DFT results

[r²SCAN+rVV10] karrooite (magnesium dititanate) in Cmcm, #63, (023) face: γ_surf = 1.03 J/m²
[DFT-r2SCAN] BaGaN in C2/m, (110) surface: γ_surf = 0.76 J/m²
[DFT-r2SCAN] U2Al in P6/mmm, #191: r.m.s. velocity on the Fermi surface = 3.32 10⁵ m/s, unscreened plasma frequency along a = 4.37 eV, b-axis plasma frequency = 4.37 eV, c-axis plasma energy ħω_p = 5.31 eV
[the study of a defect in DD-RSH-CAM (with r²SCAN's lattice and size correction)] 3R-copper aluminum oxide, point defect Co_i: donor level below the CBM (DD-RSH-CAM) = 0.92 eV, DD-RSH-CAM depth of the defect's deepest level from the nearer band edge = 2.06 eV
[DFT-r2SCAN] ordered LiTa0.75Nb0.25O3 in R3, #146: bulk modulus B0 = 129 GPa
[r²SCAN, against HSE06's band edges] Ag2MgSiSe2S2 in C2, #5, point defect Al_Mg: donor CTL below the CB minimum = 0.16 eV, depth of the deepest CTL from the closest band edge = 0.16 eV
[r²SCAN+rVV10] Ba2CaBi2 in Cmc2_1, #36: bulk modulus B0 = 26 GPa
[DFT-r2SCAN] CrTi15N16 in Im-3m: total magnetic moment per atom = 0.00 μB per atom
[r²SCAN+rVV10] Hg2BeTe3 in Cmc2_1, #36: density = 7.36 g/cm3, energy above the lowest-energy combination of other phases = 13 meV/atom, cohesive energy per atom = 2.40 eV atom⁻¹
[DFT-r2SCAN] ZnGeAsP in I2_12_12_1, #24: ion-clamped dielectric constant (r²SCAN) = 11.81
[DFT-r2SCAN] (201)-oriented Pd5Ga3 surface in Pbam, #55 (remark: on (201), next to Pd): H2S dissociation barrier relative to the adsorbed molecule at the r2SCAN level = 0.27 eV, DFT-r2SCAN energy of side-by-side H2S dissociation products = -1.08 eV, r2SCAN saddle-point energy for H2S dissociation = -0.367 eV
[DFT-r2SCAN] Ba2Mg6Ge3 in P-62m, #189: V/N = 26.3 A^3/atom
[DFT-r2SCAN] LaPt2Al2 in I4/mmm, #139: density = 9.83 g/cm3, energy above the lowest-energy combination of other phases = -33 meV/atom, cohesive energy per atom = 5.70 eV atom⁻¹, D(EF) = 0.62 per eV per atom
[r²SCAN+rVV10] (111)-oriented SrGa2B2O7 surface in Cmcm, #63: γ_surf = 1.27 J/m²
[DFT-r2SCAN] (0001)-oriented Zr27VTe26 surface in P-6m2, #187: γ_surf = 1.36 J/m²
[DFT-r2SCAN] (100)-oriented Mo2AlGe3 surface in P1, #1: γ_surf = 1.85 J/m²
[DFT-r2SCAN] beta-tin germanium, treated as non-magnetic: density = 6.46 g/cm3, cohesive energy per atom = 3.52 eV atom⁻¹, D(EF) = 0.356 per eV per atom; vs experiment: Ge (Fd-3m): cohesive energy = 3.9 eV per atom (approximate value); Ge (diamond cubic, Fd-3m): density = 5.35 g/cm³ (given as specific gravity)
[RPBE] (110)-oriented Heusler Pd2MnIn surface: RPBE adsorption energy of H = -0.21 eV
[an optimally tuned hybrid (PBE-based)] Lu4Hf3O12 in P-1, #2: optimally tuned short-range exact-exchange fraction = 28.5 %, ⟨r²⟩ − ⟨r⟩² of the Wannier function used for tuning = 1.12 Å²
[DFT-r2SCAN] Hf4CoBi2 in I4/mcm, #140: G-modulus = 55 GPa, Young's modulus of elasticity = 138 GPa
[r²SCAN+rVV10] (310)-oriented Hf5O2 surface in C2/c, #15: γ_surf = 2.38 J/m²
[DFT-r2SCAN] SrCa11(O2)6F12 in P1, #1: formation enthalpy = -3.19 eV atom⁻¹
[r²SCAN+rVV10, against HSE06's band edges] wurtzite indium antimonide, point defect Cr_In: acceptor ionization energy ΔEA from the valence band edge = 0.30 eV, depth of the deepest CTL from the closest band edge = 0.07 eV
[DFT-r2SCAN] CaBiVO5 in Pbca, #61: calculated bandgap energy = 3.63 eV